First-principles data

Compound & Space group & System & Method & Remark & Result \\
\hline
orthorhombic MgIr2Si2 & Pmmn & - & DFT-r2SCAN & - & volume 15.3 Å^3/atom \\
tetragonal PrSCl & P4/nmm & +3.6% shear strain between [110] and [001] & B3LYP & - & theoretical electronic band gap 2.23 eV \\
rhombohedral GaBAs2 & R3m & - & MACE-MPA-0 (machine-learned potential) & - & formation energy 0.04 eV atom⁻¹ \\
IrCuAl2 & Cmme & at 6 GPa & DFT-r2SCAN & - & volume 12.9 Å^3/atom \\
Cu4Cd2SnSiS2Se6 & Cm & +2% uniaxial strain along [001] & SevenNet-l3i5 (machine-learned potential) & - & volume 23.4 Å^3/atom \\
Mg2Cd3S4Te & R3m & - & LAK & doubtful: it includes the strain energy of another functional's geometry & formation energy -1.06 eV atom⁻¹ \\
monoclinic SrMnCl4 & P2/m & spins parallel & DD-r²SCANH & - & net magnetization 0.83 μB/atom \\
Mg2C & Fm-3m & +2% uniaxial strain along [111] & DFT-HSE06 & - & theoretical electronic band gap 1.38 eV \\